Simulation summary

With LAK on r2SCAN geometries, we obtain for an O atom (bonded to 2 In and 2 Zn; 3.86 Å from the defect) at an O vacancy (charge +2; the missing O was bonded to 1 In, 1 Ga and 2 Zn; nearest metals In at 2.2 Å, Ga at 2.4 Å, Zn at 2.4 Å, Zn at 2.5 Å and In at 3.6 Å) in amorphous InGaZnO₄ generated with a cooling rate of 270 K/ps (remark: such values missed their lab check; a learned potential made the glass; the sign means little, as η is near 1) a ¹⁷O C_Q of 3.58 MHz.